First-principles data

HSE03 gives a neutral Rh interstitial (Rhᵢ) in Ba₄RhO (P2/m) (24-atom supercell) a density of states within about 0.4 eV of the Fermi level of 0.532 states/eV per atom.
HSE06 predicts that Zn replacing C (Zn_C) in copper(I) tetracyanoborate (P4̄3m) (substituted fraction x = 1/16) has a theoretical widest gap near the Fermi level of 2.714 eV, a theoretical gap between filled and empty levels of 2.714 eV, a net spin moment of the cell of 2 μB and a largest spin moment on one atom of 1.145 μB.
HSE06 gives Ru replacing Rh (Ru_Rh) in ScZnRhO₄ (Imma) (substituted fraction x = 1/4) (remark: doubtful: it includes the strain energy of another functional's geometry) a substitution energy of 0.21 eV.
r2SCAN gives Co3Ni5Cu2 (P3m1) a density of states within about 0.4 eV of the Fermi level of 0.911 states/eV per atom, a spin polarisation near the Fermi level of -70.14 % and a largest spin moment on one atom of 2.053 μB.
PBEsol gives Bi replacing Pd (Bi_Pd) (4-fold site) in Co₃Pd₂CuSe₈ (R3m) (substituted fraction x = 1/4) a substitution energy of 1.63 eV.
r2SCAN gives Ti replacing Sc (Ti_Sc) (4-fold site) in Sc₂CrC₂ (C2/m) (substituted fraction x = 1/12) a density of states within about 0.4 eV of the Fermi level of 0.555 states/eV per atom.
PBEsol predicts that Sn substituting for Ga (site 2 of 2) in Sr5Ga2Bi (I4/mcm) (25% Sn) has a density of states within about 0.4 eV of the Fermi level of 0.738 states/eV per atom.
HSEsol predicts that ordered GaP₀.₄Sb₀.₆ (100) (Imm2) (8.3-Å-thick slab) has an ionization energy of 5.29 eV.
DD-r²SCANH gives a neutral Al vacancy defect (v_Al) (site 3 of 3) in ordered In₀.₂₅Al₀.₇₅As (P3m1) (32-atom supercell) a theoretical widest gap near the Fermi level of 1.492 eV and a theoretical gap between filled and empty levels of 0.000 eV.
LDA gives BaAl₂Te₄ (100) (P4/nbm) (4.2-Å-thick slab) (remark: doubtful: it includes the strain energy of another functional's geometry) a surface energy of 0.31 J/m².
PBEsol predicts that rutile-type tungsten(IV) oxide has a formation energy of -1.96 eV per atom. In the lab, WO2 (P21/c) shows a formation enthalpy of -570 kJ/mol (298 K).
TM gives HfTa2Rh3Zn6 (Cmm2) a density of states within about 0.4 eV of the Fermi level of 0.499 states/eV per atom.
OFR2 gives Si substituting for In (next to 2 N) in In4N3As (Pmm2) (1 in 16) a density of states within about 0.4 eV of the Fermi level of 0.082 states/eV per atom.
MS0 predicts that TaMo₃Se₇Cl (Cm) (two solute atoms far from each other) (remark: doubtful: it includes the strain energy of another functional's geometry) has an interaction energy of the pair (negative for attraction) of -1.185 eV.
OFR2 gives neutral Ga on the In site (Ga_In) (next to 2 P and 2 Sb) in In₂Ga₃P₂Sb₃ (Cm) (30-atom supercell, referenced to the pure elements) (remark: doubtful: it includes the strain energy of another functional's geometry) a formation energy of 0.08 eV.
PBEsol gives Zn replacing Ag (Zn_Ag) in Pt₃Ag (I4/mmm) (substituted fraction x = 1/8) a substitution energy of -1.37 eV.
MS-PBEl gives a neutral Sc vacancy (13-fold site) in Sc3Ru2Au (P4/mmm) (24-atom cell, from the pure elements) (remark: doubtful: it includes the strain energy of another functional's geometry) a formation energy of 3.86 eV.
r2SCAN predicts that Ta₂AuAl (100) (I4/mmm) (5.8-Å-thick slab) has a density of states within about 0.2 eV of the Fermi level of 0.793 states/eV per atom.
r2SCAN predicts that neutral S on the Zr site (S_Zr) (site 2 of 2) in zirconium(IV) sulfide (C2/m) (36-atom cell, S-rich growth conditions) has a formation energy of 1.87 eV.
PBEsol predicts that Ti₆Co₂NiPd₃ (Cmmm) has a bulk modulus of 179 GPa.
PBEsol predicts that a neutral Ba vacancy defect (v_Ba) in BaSn₂Ge₂ (I4/mmm) (25-atom supercell, referenced to the pure elements) has a formation energy of 2.78 eV.
r²SCAN+D3(BJ)+SOC predicts that Ta₅Rh₄Pt (110) (P4/mmm) (6.0-Å-thick slab) has a density of states within about 0.2 eV of the Fermi level of 0.914 states/eV per atom.
r2SCAN predicts that In replacing Al (In_Al) in V₃Al (Pm3̄n) (x_In = 12.5%) has a density of states within about 0.4 eV of the Fermi level of 1.366 states/eV per atom.
r²SCAN+SOC gives Bi substituting for S in 2H-NbS2 (P63/mmc) (1 in 16) (remark: doubtful: it includes the strain energy of another functional's geometry) a substitution energy of 1.92 eV.
r2SCAN predicts that LaO₂ (Amm2) has a theoretical smallest direct gap of 3.578 eV.
WC gives Mg₃Ru₂Ga₃ (P6̄2m) a density of states within about 0.4 eV of the Fermi level of 0.484 states/eV per atom.
PBEsol+DMFT predicts that Ba₃MnN₃ (0001) (P6₃/m) (5.4-Å-thick slab) has a theoretical band gap of 0.00 eV.
r²SCAN+SOC gives Cr₂Ta₂C₃ (P1̄) a density of states within about 0.4 eV of the Fermi level of 0.475 states/eV per atom.
r²SCAN-L predicts that Ge replacing C (Ge_C) in Hf₆C (P3̄1m) (substituted fraction x = 1/4) (remark: doubtful: it includes the strain energy of another functional's geometry) has a substitution energy of 3.24 eV.
PBEsol gives Zr₄NbZn₅ (110) (P4/mmm) (9.5-Å-thick slab) a surface energy of 1.80 J/m².
PBEsol+SOC gives S replacing Cl (S_Cl) (site 2 of 2) in LiAgPb₂Cl₆ (R3) (substituted fraction x = 1/18) a net spin moment of the cell of 0.999 μB, a largest spin moment on one atom of 0.258 μB and a largest orbital moment on one atom, in size of 0.043 μB.
SevenNet-l3i5 (machine-learned potential) gives a neutral Pd vacancy defect (v_Pd) (12-fold site) in SrPd₃P (C2/m) (30-atom supercell, referenced to the pure elements) a formation energy of 1.19 eV.